DFT results

h-BN in P6₃/mmc, Ag atom occupying a B lattice site by r2SCAN+rVV10 -> r_min(Ag–N), charge state q = -1 2.11 Å, silver displacement from the lattice site in the -1 charge state 1.09 Å, r_min(Ag–N), charge state q = -2 2.15 Å, silver displacement from the lattice site in the -2 charge state 1.12 Å
β-Si₃N₄, Ag atom occupying a Si lattice site by DD-RSH-CAM -> r_min(Ag–N), charge state q = -2 2.03 Å, silver displacement from the lattice site in the -2 charge state 0.07 Å, r_min(Ag–N), charge state q = -3 2.09 Å, silver displacement from the lattice site in the -3 charge state 0.24 Å
ScAl7N8 in Cm, Ag on Sc's site, an ordered alloy by DFT-r2SCAN -> r_min(Ag–N), charge state q = +2 2.08 Å, silver displacement from the lattice site in the +2 charge state 0.02 Å, r_min(Ag–N), charge state q = +1 2.11 Å, silver displacement from the lattice site in the +1 charge state 0.05 Å, r_min(Ag–N), charge state q = -1 2.12 Å, silver displacement from the lattice site in the -1 charge state 0.13 Å
InAl7N8 in Cm, interstitial Ag, an ordered alloy by DD-RSH-CAM -> r_min(Ag–N), charge state q = +2 2.07 Å, r_min(Ag–N), charge state q = +1 2.04 Å, r_min(Ag–N), charge state q = -1 2.12 Å
GaN, Ag atom occupying a Ga lattice site by DFT-HSE06 -> r_min(Ag–N), charge state q = +1 2.13 Å, silver displacement from the lattice site in the +1 charge state 0.02 Å, r_min(Ag–N), charge state q = 0 2.14 Å, silver displacement from the lattice site in the 0 charge state 0.05 Å, r_min(Ag–N), charge state q = -1 2.15 Å, silver displacement from the lattice site in the -1 charge state 0.07 Å